Calculated properties

compound; space group; case; theory; theoretical min. direct gap [eV]
rhombohedral Ca2SrP2O8; R-3m; [0001] axis strained by +3.6%, remaining dimensions unchanged; HSE06@PBE; 7.239